DFT results

r2SCAN run on SrSi on a Si (100) substrate, with S segregated at the interface finished: interfacial energy γ = -0.01 J m⁻²
r2SCAN run on YPt₃ on an AlGaN₂ (0001̄) substrate finished: interfacial energy γ = 0.87 J m⁻²
r2SCAN run on NiSi2 on BP(001) finished: interfacial energy γ = 1.20 J m⁻²
r2SCAN run on RuGa on a c-BN (110) substrate finished: interfacial energy γ = 3.57 J m⁻²
r2SCAN run on RuSb on 4H-SiC(0001) finished: interfacial energy γ = 1.24 J m⁻²
r2SCAN run on YRh5 on AlGaAs2(001) finished: interfacial energy γ = -0.38 J m⁻²
r2SCAN run on Ca₃Au on a GaSb (100) substrate finished: interfacial energy γ = -1.32 J m⁻²
r2SCAN run on ScAs on a 3C-SiC (110) substrate finished: interfacial energy γ = 2.48 J m⁻²
r2SCAN run on V3Ir on Ga2AsSb(001) finished: interfacial energy γ = 1.49 J m⁻²
r2SCAN run on ScAs on a Ga₂AsP (001) substrate finished: interfacial energy γ = 0.91 J m⁻²
r2SCAN run on CuZn on a 3C-SiC (100) substrate finished: interfacial energy γ = 1.66 J m⁻²
r2SCAN run on ZrNi3 on GaAs(001) finished: interfacial energy γ = 0.79 J m⁻²
r2SCAN run on NbH₂ on a Si (110) substrate finished: interfacial energy γ = 0.97 J m⁻²
r2SCAN run on PdSn on AlGaAs2(001) finished: interfacial energy γ = 0.92 J m⁻²
r2SCAN run on WNi4 on β-Ga2O3(100) finished: interfacial energy γ = 2.47 J m⁻²
r2SCAN run on TaPd₂ on a H-terminated diamond (110) substrate finished: interfacial energy γ = 0.89 J m⁻²
r2SCAN run on IrGe on a 6H-SiC (0001) substrate finished: interfacial energy γ = 1.21 J m⁻²
r2SCAN run on Pt on CdZnTe2(110) finished: interfacial energy γ = 0.40 J m⁻²
r2SCAN run on V₃Si on an AlGaAs₂ (001) substrate finished: interfacial energy γ = 0.63 J m⁻²
r2SCAN run on Zr₃Si₂ on a Si (100) substrate, with As segregated at the interface finished: interfacial energy γ = 0.80 J m⁻²
r2SCAN run on ZrPd₃ on a 6H-SiC (0001) substrate finished: interfacial energy γ = 1.52 J m⁻²
r2SCAN run on ErAs on InAlP2(110) finished: interfacial energy γ = 0.63 J m⁻²
r2SCAN run on CoSn2 on AlN(0001) finished: interfacial energy γ = 1.84 J m⁻²
r2SCAN run on CoAl on an O-terminated diamond (110) substrate finished: interfacial energy γ = -3.77 J m⁻²
r2SCAN run on Ni₂Ge on an O-terminated diamond (100) substrate finished: interfacial energy γ = -0.50 J m⁻²
r2SCAN run on YAu on AlN(10-10) finished: interfacial energy γ = 1.54 J m⁻²
r2SCAN run on TaB on a c-BN (110) substrate finished: interfacial energy γ = 4.34 J m⁻²
r2SCAN run on Ta2Ni on Cd2SeTe(110) finished: interfacial energy γ = 1.06 J m⁻²
r2SCAN run on Cu₃Se₂ on a Si (111) substrate finished: interfacial energy γ = 0.27 J m⁻²
r2SCAN run on TaV₂ on an InGaAs₂ (001) substrate finished: interfacial energy γ = 0.13 J m⁻²
r2SCAN run on HfRh₃ on a 4H-SiC (0001̄) substrate finished: interfacial energy γ = 0.73 J m⁻²
r2SCAN run on Ni₂In on an AlGaSb₂ (001) substrate finished: interfacial energy γ = 0.26 J m⁻²